At the optPBE-vdW level, the (100) surface of EuPtGe3 (space group I4mm) (8.9 Å film) shows a spin polarization ratio near the Fermi energy of 72.95 % and a maximum local spin moment of 6.555 Bohr magnetons.

According to HSE06, a L12 CrPt₃(111) slab (space group Pm3̄m) (thickness t = 8.9 Å) has a spin polarization ratio near the Fermi energy of 14.53 % and a maximum local spin moment of 3.669 Bohr magnetons.

At the r2SCAN+rVV10 level, a CoNi₃Al₃(100) slab (space group Imm2) (thickness t = 6.6 Å) shows a spin polarization ratio near the Fermi energy of -32.95 % and a maximum local spin moment of 1.889 Bohr magnetons.

According to PBEsol, the (110) surface of FeCoPt4Ni4 (space group P4mm) (3.8 Å film) (remark: doubtful) has a spin polarization ratio near the Fermi energy of -55.38 %.

At the LDA level, the (110) surface of IrCoPtAl (space group P4mm) (3.9 Å film) (remark: doubtful) shows a spin polarization ratio near the Fermi energy of -48.55 %.

According to PBEsol, CaZrFe4Si4 (space group P4/mmm) (remark: doubtful: the run may have ended in a false, metastable or unconverged electronic or spin state) has a spin polarization ratio near the Fermi energy of -5.92 % and a maximum local spin moment of 0.093 Bohr magnetons.

According to PBEsol, a MnAu₂Zn(110) slab (space group Fm3̄m) (thickness t = 8.9 Å) (remark: doubtful) has a spin polarization ratio near the Fermi energy of -20.97 %.

According to PBEsol, a MnFe₂Al₃(101) slab (space group P4/mmm) (thickness t = 10.8 Å) (remark: doubtful) has a spin polarization ratio near the Fermi energy of -33.42 %.

According to PBEsol, a Se substitutional on Ni (Se_Ni) (site 2 of 2) in T′-La₄Ni₃O₈ (1 out of 6) (remark: doubtful) has a spin polarization ratio near the Fermi energy of -30.85 %.

At the PBEsol level, a Zn substitutional on Ni (Zn_Ni) in Ni₃CuS₈ (space group R3̄) (1 out of 6) shows a spin polarization ratio near the Fermi energy of -0.61 %, a total spin magnetic moment of the cell of 0.181 Bohr magnetons and a maximum local spin moment of 0.239 Bohr magnetons.

According to r2SCAN, a Co₈Al(001) slab (space group I4/mmm) (thickness t = 3.5 Å) (remark: doubtful) has a spin polarization ratio near the Fermi energy of -43.71 %.

According to PBEsol, a MnPd₃Ga₂(110) slab (space group P4/mmm) (thickness t = 4.4 Å) (remark: doubtful) has a spin polarization ratio near the Fermi energy of 0.36 %.

At the vdW-DF level, a neutral Ag vacancy in AgCu2Cl4 (space group P-42m) (28-atom cell) (remark: doubtful: the smearing may have much effect on the result) shows a spin polarization ratio near the Fermi energy of -6.89 %, a total spin magnetic moment of the cell of 1.012 Bohr magnetons and a maximum local spin moment of 0.076 Bohr magnetons.

At the PBEsol level, CuTl₂PbN₆O₁₂ (space group Fmmm) (remark: doubtful: the average over energy may be far from the value at the Fermi level itself, and can even change the other way) shows a spin polarization ratio near the Fermi energy of -41.56 %.

According to HSE06, Ag₃CuCo₂Sn₂ (space group R3̄m) (remark: doubtful) has a spin polarization ratio near the Fermi energy of -24.73 % and a maximum local spin moment of 1.863 Bohr magnetons.

At the optPBE-vdW level, TiBr2I (space group Ama2) (remark: doubtful) shows a spin polarization ratio near the Fermi energy of 21.06 %.

According to r2SCAN, a Co substitutional on Pt (Co_Pt) in HfPtNi₄ (space group F4̄3m) (1 out of 4) has a spin polarization ratio near the Fermi energy of -35.37 %, a total spin magnetic moment of the cell of 6.431 Bohr magnetons and a maximum local spin moment of 1.892 Bohr magnetons.

According to r2SCAN, a Mn₂FePtNi₂(110) slab (space group P4mm) (thickness t = 5.8 Å) (remark: doubtful) has a spin polarization ratio near the Fermi energy of -38.83 %.

According to HSE06, a Co₂PtNi₃(0001) slab (space group R3̄m) (thickness t = 6.2 Å) (remark: doubtful: the cells may be in different spin or electronic states, so their differences needn't come from the stated change) has a spin polarization ratio near the Fermi energy of 4.12 % and a maximum local spin moment of 2.190 Bohr magnetons.

At the HSE12s level, an IrCo₂Ga(110) slab (space group F4̄3m) (thickness t = 4.1 Å) (remark: doubtful) shows a spin polarization ratio near the Fermi energy of 14.91 %.

According to r2SCAN+rVV10, a Si substitutional on Ge (Si_Ge) (3-fold site) in Co₂Hf₃Ge₄ (space group C2/m) (1 out of 16) has a spin polarization ratio near the Fermi energy of -7.74 % and a maximum local spin moment of 0.905 Bohr magnetons.

According to PBEsol, a Li substitutional on Co (Li_Co) (site 3 of 3) in Co₃TeO₆ (space group R3) (1 out of 12) (remark: not the ground state; doubtful) has a spin polarization ratio near the Fermi energy of -67.65 %, a total spin magnetic moment of the cell of 33.98 Bohr magnetons and a maximum local spin moment of 2.596 Bohr magnetons.

At the r2SCAN+rVV10 level, a Fe substitutional on Al (Fe_Al) in Ca₃AlO (space group Pm3̄m) (12.5% Fe-doped) (remark: doubtful) shows a spin polarization ratio near the Fermi energy of 5.44 % and a total spin magnetic moment of the cell of 4.823 Bohr magnetons.

According to r2SCAN, a vanadium substitutional on Y (site 2 of 2) in YSi₃ (space group I4/mmm) (1 out of 8) has a spin polarization ratio near the Fermi energy of 6.83 %.